Computed values

With DFT-r2SCAN, we obtain for the Nb-Ni-Rh-Al compound Nb2Ni3RhAl6 in I4mm, tetragonal an average volume per atom of 13.6 Å³/atom.